Calculated properties

* Ge2Si (space group Pm), Ga substituting for Ge (site 7 of 8), 1 in 16: DFT (PBE) calculated widest gap near the Fermi level 0.326 eV, calculated gap between filled and empty levels 0.000 eV
* δ-Ni₂Al₃: PET-OMat-S (machine-learned potential) energy of formation -0.61 eV per atom [measured: formation enthalpy = -282.4 kJ/mol, or -0.5854 eV/atom (hexagonal, 298 K)]
* TaWS3Se (space group C2/m), sheet, 1 layer: PBE+D3(BJ) mean distance to the nearest neighbour 2.449 Å, height between the outermost atoms 3.290 Å, lattice constant a 3.276 Å, lattice constant b 5.679 Å
* Cd₅ZnP₂BiAs (space group Amm2, no. 38): PET-OMat-S (machine-learned potential) shear modulus (Hill average) 13.64 GPa, Young's modulus (Hill average) 35.98 GPa, highest zone-centre vibration of the computed cell 378.1 cm⁻¹, Poisson's ratio (Hill average) 0.319, longitudinal speed of sound in a polycrystal 2.908 km/s, transverse speed of sound in a polycrystal 1.500 km/s
* HgMgSeTe(112̄0) (space group R3m, no. 160), 13.5 Å thick layer: r2SCAN+D4 (remark: doubtful: it includes the strain energy of another functional's geometry) surface energy 0.33 J/m²
* chromium diselenide, nanosheet: DFT (r2SCAN) work function 6.09 eV
* silicon carbide, nanosheet: PET-MAD-S 1.6 (machine-learned potential) mean in-plane Young's modulus of the sheet 158.3 N/m
* indium aluminum oxide (InAlO₃) (space group R3c, no. 161): DFT (PBEsol) calculated smallest direct gap 2.216 eV
* rock salt lead(II) selenide (space group Fm3̄m, no. 225): hybrid DFT (HSE06) calculated smallest direct gap 0.651 eV [measured: smallest direct gap = 0.29 eV (rocksalt, 300 K, direct)]
* hafnium zirconium vanadium sulfide (HfZrV₂S₈) (space group P1, no. 1): MACE-MPA-0 (machine-learned potential) bulk modulus 88 GPa
* spinel MgRh₂O₄ (space group Fd3̄m, no. 227), Zn(Mg) center, site fraction 1/4: DFT (PBEsol) lattice constant a 8.554 Å, mean distance from the doped site to its 4 nearest neighbours 2.001 Å, change in volume per atom -0.311 %
* ordered SnS₁.₅Se₀.₅ (space group C2/m, no. 12), As(S) center (site 2 of 3), with 8.33% arsenic: PBE+D3 (remark: doubtful) net spin moment of the cell 0.111 μB, largest spin moment on one atom 0.055 μB
* IrCo₂Ni intermetallic (space group P2₁/m, no. 11): DFT (PBE) density of states within about 0.2 eV of the Fermi level 1.217 states/eV per atom, spin polarisation near the Fermi level -33.18 %, largest spin moment on one atom 1.853 μB
* A15 triniobium aluminide, W(Nb) center, site fraction 1/24: DFT (PBEsol) substitution energy 0.26 eV
* magnesium nickel boride (Mg₃Ni₂₀B₆) (space group Fm3̄m, no. 225), Mg(Ni)⁰ center (3-fold site), 29-atom supercell, referenced to the pure elements: DFT (PBEsol) defect formation energy 0.97 eV
* titanium platinum sulfide (TiPtS₄) (space group P3̄m1, no. 164), Ti(S)⁰ center (next to 3 Ti), calculated in a cell of 24 atoms: PBE+D3(BJ) mean outward shift of the defect site's first shell of neighbours 0.049 Å, largest shift of a host atom 0.102 Å
* PdNi₃Ge₂Si₂ (space group Pm, no. 6), V(Pd)⁰ center, calculated in a cell of 32 atoms: DFT (PBEsol) mean outward shift of the defect site's first shell of neighbours -0.089 Å, largest shift of a host atom 0.300 Å
* AuSb2 (space group Pa-3), (001) surface, 10.2 Å film: DFT (r2SCAN) density of states within about 0.2 eV of the Fermi level 0.370 states/eV per atom
* CoNi₂Al₃ intermetallic (space group P3̄m1, no. 164), (101̄0) face, 7.0 Å thick layer: DFT (PBEsol) density of states within about 0.2 eV of the Fermi level 0.589 states/eV per atom
* Sb4Se3Te3 (space group C2/m): PET-OMAD-S+D3(BJ) (machine-learned potential) bulk modulus 48 GPa
* zinc blende boron arsenide(110), 20.4 Å thick layer: DFT (PBE) calculated band gap 0.31 eV [measured: BAs (cubic, F-43m): band gap = 2.1 eV (single crystal, (110) face, approximate, interior of cleaved surface, p-type, possible tip-induced band bending, scanning tunnelling spectroscopy)]
* GeSi₅C₆ (space group P3m1, no. 156), V(C)⁰ center (site 1 of 6), 48-atom supercell, referenced to the pure elements: PBEsol+D3(BJ) (remark: doubtful: it includes the strain energy of another functional's geometry) defect formation energy 2.34 eV
* B2 potassium chloride(110), 8.1 Å thick layer: DFT (PBE) surface energy 0.18 J/m² [measured: KCl (Fm-3m): mean surface energy = 0.11 J/m² (298 K)]
* potassium tantalum niobium oxide (K₂TaNbO₆) (space group Fm3̄m, no. 225), Kᵢ⁰ center, 30-atom supercell, referenced to the pure elements: DFT (PBE) defect formation energy 5.31 eV